Within r²SCAN, NiCoMg₂As₂ (Ibam) is found to have a D(EF) of 0.47 per eV per atom. Within r²SCAN, Al₈Cu₄Pr (I4/mmm) is found to have a bare Drude plasma energy of 4.46 eV, a smallest eigenvalue of the unscreened plasma frequency tensor of 4.38 eV, a lowest volume plasmon energy Ep of 15.87 eV, a LSPR quality factor −ε′/ε″ (λ = 633 nm) of 0.08, an αs (opaque sample) of 34 % and a luminous transmittance of a 10 nm thick film of 13 %. Within r2SCAN+U+rVV10, KWCl6 (C2/c) is found to have a volume of 27.3 A^3/atom. Within HSE06, BiAu₅Mg (P4/mmm) is found to have a calculated band gap Eg of 0.00 eV. Within r²SCAN, LiPb2MnO6 (R3) is found to have a Drude plasma energy ħΩ_p of 1.29 eV, an rms electron group velocity at EF of 2.76 ×10⁵ m/s, a bulk resistivity × electron mean free path of 85.4 ×10⁻¹⁶ Ω m², an ωp,min of 1.15 eV, a maximum plasma frequency of 1.53 eV and a product of bulk resistivity and mean free path (ρ0λ) along the optimal axis of 60.3 ×10⁻¹⁶ Ω m². Within r²SCAN, BaSbP₂O₈ (P3̄) is found to have an electric field gradient Vzz at Ba of 8.16 ×10²¹ V/m², a η of the EFG at Ba of 0.00, a magnitude of the Ba quadrupole coupling constant of 46.5 MHz, a position of the highest-frequency peak in the barium NQR spectrum of 23.3 MHz, an electric field gradient Vzz at Sb of -2.59 ×10²¹ V/m² and a η of the EFG at Sb of 0.00. Within r²SCAN, Na2Mg3F8 (C2/m) is found to have an electron m* at 8° relative to the a axis of 0.59 m_e and an electron effective mass perpendicular to that direction of 0.58 m_e. Sn₂Zr₈Sb (C2/m) was studied in r²SCAN, where its minimum zirconium–tin bond distance d_min equals 3.01 Å and its minimum zirconium–antimony bond distance d_min equals 3.10 Å. Within r2SCAN+rVV10 shifted to the HSE06 gap, PdMnO₆ (P1) is found to have a calculated absorption onset energy minus bandgap of 0.03 eV, an absorption threshold for vertical transitions at α = 10 μm⁻¹ of 2.12 eV, a direct absorption coefficient at 589 nm of 9.3 per μm and a photovoltaic efficiency limit of a 0.5 μm film from direct optical transitions of 22.8 %. Within r2SCAN + spin-orbit coupling, Sr(OH)Cl·2H₂O (P4/nmm) is found to have a hole-band spin splitting of 0.00 meV, a linear spin-splitting coefficient for holes of 0.00 eV Å, a conduction-electron spin splitting of 0.00 meV and a linear spin-splitting coefficient of the conduction band of 0.00 eV Å. OsRb₄N₃ (P1̄) was studied in r2SCAN+rVV10, where its calculated band gap Eg equals 0.41 eV. Within r2SCAN+rVV10, GaCsS₂-mC16 is found to have an avg. Bader charge (Cs) of 0.84 e, an avg. Bader charge (Ga) of 1.29 e and an avg. Bader charge (S) of -1.06 e. Within r2SCAN+rVV10, Rb₂P₃ (Fmmm) is found to have a hole effective mass along the b axis of 0.52 m_e, a hole effective mass along the a axis of 1.1 m_e and a hole effective mass along [001] of 1.5 m_e. TaRhBa₂O₆ (Fm3̄m) was studied in r²SCAN, where its E(VB) − E(VB−1) equals 0.00 eV. Os₂La₃O₁₀ (C2/m) was studied in r²SCAN, where its ΔE to next VB (same spin) equals 0.12 eV. IrRh (C2/m) was studied in r²SCAN, where its enthalpy of formation equals -0.03 eV/atom. Sc2HfRh3Ge3 (Amm2) was studied in r²SCAN, where its L* equals 73, its a* (CIELAB colour) equals 2, its CIELAB b* equals -3 and its C* (CIELAB color) equals 3. Within r²SCAN, YLaTeO₆ (P3̄1c) is found to have an electron occupation of the 5d subshell per lanthanum atom of 1.0, an occupied La 5d band center relative to the valence band maximum of -2.41 eV, an electron occupation of the 4f subshell per lanthanum atom of 0.2, an occupied La 4f band center relative to the valence band maximum of -1.35 eV, an electron occupation of the 4d subshell per yttrium atom of 1.1 and an occupied Y 4d band center relative to the valence band maximum of -2.29 eV. Within r²SCAN, the 237Np Mössbauer spectrum of SrNpBr6 (R-3) is found to have a δ(Np) relative to NpAl₂ of -1 mm/s. BiPdF6 (Fm-3m) was studied in HSE06, where its largest sphere-integrated Pd moment magnitude equals 0.73 Bohr magnetons. Within r2SCAN+rVV10, C₁₆H₁₀FNOS (P1̄) is found to have a band gap pressure coefficient of -160 meV/GPa, a calculated band-gap deformation potential dE_g/d ln V of 1.67 eV, a calculated direct band gap deformation potential ∂Eg,dir/∂ln V of 1.59 eV and a bulk modulus of 10.4 GPa. Within r2SCAN+U shifted to the HSE06 gap, NH4FeMo2O8 (Pnma) is found to have an absorption threshold for vertical transitions at α = 1 μm⁻¹ of 3.94 eV, a calculated absorption onset energy minus bandgap of 0.11 eV, an absorption threshold for vertical transitions at α = 10 μm⁻¹ of 4.23 eV, a direct absorption coefficient at 589 nm of 0.00 per μm and a photovoltaic efficiency limit of a 0.5 μm film from direct optical transitions of 0.1 %. Within HSE06, double perovskite TaLa₂NaO₆ is found to have a calculated lowest direct bandgap of 5.86 eV, a calculated Eg^SOC of 5.69 eV and a calculated smallest direct gap including spin–orbit coupling (SOC) of 5.83 eV. Within r²SCAN, Ga₂Pt₃Ba (P6/mmm) is found to have a magnitude of the Ga quadrupole coupling constant of 28.3 MHz and a position of the highest-frequency peak in the gallium NQR spectrum of 14.1 MHz.